[r²SCAN+rVV10] surface-chlorinated (-111)-oriented monoclinic HfO2 carrying 2.3 terminally bound and 6.9 bridge-bonded Cl per nm², reaction Cl* + HfCp(NMe2)3 → NMe2* + Hf(C5H5)Cl(NMe2)2 (HfCp(NMe2)3 = (cyclopentadienyl)tris(dimethylamido)hafnium), surface cell area 1.31 nm² (remark: includes the strain of a crowded layer): d(N–Hf) of the new bond in the product = 2.08 angstrom